DFT results

regular Si-Ge bond near the interface of SiO2 on Ge(001), 0.2 Å into the amorphous SiO2 from interface 2, total charge +1, reaction: Si-H-Ge → Si-Ge + H on a nearby anion by HSE06 (remark: one path at one site in one model; an end point may not be fully relaxed; more than one step, with one saddle converged; not checked against measurements) → forward energy barrier 1.16 eV
Ga DB (As_2O back-bonded) near Al<sub>2</sub>O<sub>3</sub>/In<sub>0.5</sub>Ga<sub>0.5</sub>As(001) with cation termination, 0.5 Å into the In0.5Ga0.5As from interface 2, the lower cation-terminated (001) face of In0.5Ga0.5As against Al2O3, total charge 0, reaction: Ga• + H2S → Ga-SH + H by HISS (remark: one path at one site in one model; the dangling bond's spin starts on another atom; the released atom ends up bonded, not free; not checked against measurements) → forward energy barrier 1.01 eV, reverse barrier 0.07 eV, reaction energy (negative = exothermic) 0.95 eV
non-defect Si–Si bond near the interface of Si(001) covered by Si<sub>4</sub>O<sub>5</sub>N<sub>2</sub>, 1.0 Å into the Si from interface 1, total charge 0, reaction: Si-Si + H2S → Si-SH + H-Si by r²SCAN (remark: one path at one site in one model; not checked against measurements) → forward energy barrier 1.63 eV, reverse barrier 0.98 eV, reaction energy (negative = exothermic) 0.66 eV
Ga DB backed by three N atoms near the interface of Si<sub>3</sub>N<sub>4</sub> with the polar faces of Al<sub>0.25</sub>Ga<sub>0.75</sub>N, 0.6 Å into the Al0.25Ga0.75N from interface 1, the metal face, (0001), of Al0.25Ga0.75N against Si3N4, total charge 0, reaction: Ga-H → bare Ga + H on a nearby anion by HSE06 (remark: one path at one site in one model; a route with other bond changes is lower; not checked against measurements) → forward energy barrier 2.63 eV
near-interface oxygen vacancy in a-ZrO<sub>2</sub>/a-Al<sub>2</sub>O<sub>3</sub>, 5.2 Å into the amorphous Al2O3 from interface 1, total charge +2, reaction: H in the O vacancy + H on a nearby anion → the vacancy + H2 by HISS (remark: one path at one site in one model; not checked against measurements) → forward energy barrier 1.10 eV
Ga DB (As_2O back-bonded) near Al<sub>2</sub>O<sub>3</sub>/GaAs(001) with Ga termination, 0.8 Å into the GaAs from interface 1, the upper cation-terminated (001) face of GaAs against Al2O3, total charge 0, reaction: among the atoms of Ga-H + H′2, a step that breaks Al-H and H-H and forms Ga-H and H-H by HISS (remark: one path at one site in one model; a more direct path may be much lower; the start was held apart, and is no minimum; a doubtful saddle; no saddle lies above both ends; not checked against measurements) → forward energy barrier 0.00 eV
regular Al-O bond near the Al<sub>2</sub>O<sub>3</sub>/4H-SiC(0001) interface, 1.3 Å into the amorphous Al2O3 from interface 1, the Si face, (0001), of 4H-SiC against Al2O3, total charge 0, reaction: Al-O + H2O → Al-OH + H-O by HSE06 (remark: one path at one site in one model; an end point may not be fully relaxed; not checked against measurements) → forward energy barrier 1.26 eV, reverse barrier 0.19 eV, reaction energy (negative = exothermic) 1.07 eV
O vacancy near the interface between monoclinic HfO<sub>2</sub>(001) and amorphous SiO<sub>2</sub>, HfO<sub>2</sub> on top, 2.2 Å into the amorphous SiO2 from interface 1, total charge 0, reaction: among the atoms of Si-Si + NH3, a step that breaks Si-Si and N-H and forms Hf-O, Hf-N, Hf-O, Si-O and Si-H by RPBE (remark: one path at one site in one model; a more direct path may be much lower; not checked against measurements) → forward energy barrier 0.87 eV, reverse barrier 2.51 eV
C DB with three Si nearest neighbours near the interface of SiO<sub>2</sub>/4H-SiC, polar faces, 0.8 Å into the 4H-SiC from interface 2, the C face, (000-1), of 4H-SiC against SiO2, total charge 0, reaction: C-H + H2O → C-OH + H2 by r²SCAN (remark: one path at one site in one model; a lower spin state wasn't relaxed; not checked against measurements) → forward energy barrier 5.94 eV, reverse barrier 3.62 eV
Si dangling bond backed by two Si and one Ge near the interface of the HfO<sub>2</sub>/SiO<sub>2</sub> stack on Si<sub>0.75</sub>Ge<sub>0.25</sub>(001) strained to Si, 0.4 Å into the Si0.75Ge0.25 from interface 1, the upper (001) face of Si0.75Ge0.25 against SiO2, total charge 0, reaction: Si-H + H′2 → Si-H′ + HH′ by RPBE (remark: one path at one site in one model; more than one step, with one saddle converged; the same calculation in HSE06 missed its lab check) → forward energy barrier 2.61 eV, reverse barrier 2.27 eV
N dangling bond (backed by three Ga) near the interface of SiO2 on the polar faces of GaN, 0.9 Å into the GaN from interface 2, the N face, (000-1), of GaN against SiO2, total charge 0, reaction: N-H + H′2 → N-H′ + HH′ by RPBE (remark: one path at one site in one model; not checked against measurements) → forward energy barrier 2.64 eV, reverse barrier 2.64 eV, reaction energy (negative = exothermic) 0.00 eV
Si dangling bond back-bonded to two Si and one O near the HfO<sub>2</sub>/Si(001) interface, 0.6 Å into the Si from interface 2, the lower (001) face of Si against HfO2, total charge 0, reaction: Si• + H2O → Si-OH + H by RPBE (remark: one path at one site in one model; the released atom ends up bonded, not free; the start was held apart, and is no minimum; more than one step, with one saddle converged; the path dips below its start; not checked against measurements) → forward energy barrier 0.56 eV
near-interface oxygen vacancy in a-Al<sub>2</sub>O<sub>3</sub>/a-SiO<sub>2</sub>, 2.1 Å into the amorphous Al2O3 from interface 1, total charge +2, reaction: H in the O vacancy + H on a nearby anion → the vacancy + H2 by HSE06 (remark: one path at one site in one model; an end point may not be fully relaxed; may include a change elsewhere in the stack; the path dips below its start; the reactants have a lower arrangement; not checked against measurements) → forward energy barrier 0.98 eV, reaction energy (negative = exothermic) -0.06 eV
In dangling bond with two As and two O back-bonds close to the interface between Al<sub>2</sub>O<sub>3</sub> and the In-terminated InAs(001) surface, 1.0 Å into the InAs from interface 1, the upper cation-terminated (001) face of InAs against Al2O3, total charge 0, reaction: In-H → bare In + H in a nearby bond by HSE06 (remark: one path at one site in one model; the bonds that change differ from those named; an end point may not be fully relaxed; more than one step, with one saddle converged; the path dips below its start; HSE06 and r2SCAN have different tops; not checked against measurements) → forward energy barrier 1.03 eV
Si3≡Si• dangling bond near the SiO<sub>2</sub>/Si(001) interface, model 3, 0.8 Å into the Si from interface 2, total charge 0, reaction: Si• + H2O → Si-OH + H by HISS (remark: one path at one site in one model; the bonds that change differ from those named; the released atom ends up bonded, not free; the reactants have a lower arrangement; not checked against measurements) → forward energy barrier 1.04 eV
Si dangling bond back-bonded to two Si and one O near the HfSiO<sub>4</sub>/Si(001) interface, 0.7 Å into the Si from interface 1, the upper (001) face of Si against HfSiO4, total charge 0, reaction: Si-H + HCl → Si-Cl + H2 by r²SCAN (remark: one path at one site in one model; not checked against measurements) → forward energy barrier 0.70 eV